BN in F-43m / r²SCAN0 / TO phonon frequency at Γ: 1085 cm^-1; vs lab value: zone-centre TO phonon 1055 cm⁻¹ (cubic, polycrystal, Raman scattering)